Calculated properties

Formula; Space group; System; Method; Result
titanite-type CaGe2O5; C2/c; -2.4% biaxial strain in the (100) plane; r²SCAN; "largest O–ligand distance in the first coordination shell 1.972 angstrom; strain perpendicular to the (100) plane 1.110 %"
monoclinic La2NbO8Ta; C2; -2.25% biaxial strain in the (100) plane; PBEsol; "largest O–ligand distance in the first coordination shell 1.939 angstrom; strain perpendicular to the (100) plane 1.958 %"
orthorhombic yttrium orthoaluminate; -; +3% biaxial strain in the (100) plane; r²SCAN; "largest O–ligand distance in the first coordination shell 1.956 angstrom; strain perpendicular to the (100) plane -2.297 %"
orthorhombic silver aluminate; -; -1% biaxial strain in the (001) plane; r²SCAN; "largest O–ligand distance in the first coordination shell 1.759 angstrom; strain perpendicular to the (001) plane 1.005 %"
orthorhombic O6Pd3Zn; Cmmm; -1% uniaxial strain along [010]; HSE06; "largest O–ligand distance in the first coordination shell 2.157 angstrom; mean transverse strain ε_trans 0.318 %"
triclinic CH3N3O2Se; P-1; at 2 GPa; r²SCAN+D3(BJ); "largest O–ligand distance in the first coordination shell 1.611 angstrom; ΔV/V -9.065 %"
C4H10N2O2; Pnma; +0.8% biaxial strain in the (100) plane; HSE06+D3; "largest O–ligand distance in the first coordination shell 1.262 angstrom; strain perpendicular to the (100) plane -0.695 %"
orthorhombic Ca3Cu2O5; Immm; -; r²SCAN; largest O–ligand distance in the first coordination shell 1.942 angstrom
C6H8O4; P1; +2.4% biaxial strain in the (010) plane; HSE06+D3; largest O–ligand distance in the first coordination shell 1.435 angstrom
Hf2MoWO10; Pm; -0.5% biaxial strain in the (001) plane; r²SCAN; "largest O–ligand distance in the first coordination shell 2.176 angstrom; strain perpendicular to the (001) plane 0.336 %"
monoclinic C6H5ClN2O2; Pc; at 1.5 GPa; rVV10; "largest O–ligand distance in the first coordination shell 1.274 angstrom; ΔV/V -8.577 %"
Ti5VSn2O2; Amm2; -; r²SCAN; largest O–ligand distance in the first coordination shell 2.100 angstrom
monoclinic C6H4Br2O2Se; Pc; at 0.5 GPa; r²SCAN+D3(BJ); "largest O–ligand distance in the first coordination shell 1.446 angstrom; ΔV/V -3.887 %"
monoclinic CaCoO8S2; C2/m; +1% uniaxial strain along [100]; HSE06; "largest O–ligand distance in the first coordination shell 1.482 angstrom; mean transverse strain ε_trans -0.177 %"
Sr3MoO6; C2/m; at 20 GPa; HSE06; "largest O–ligand distance in the first coordination shell 1.883 angstrom; ΔV/V -12.52 %"
C2H2N4O12; P21/c; +1.2% biaxial strain in the (010) plane; r²SCAN+D3(BJ); "largest O–ligand distance in the first coordination shell 1.477 angstrom; strain perpendicular to the (010) plane -0.667 %"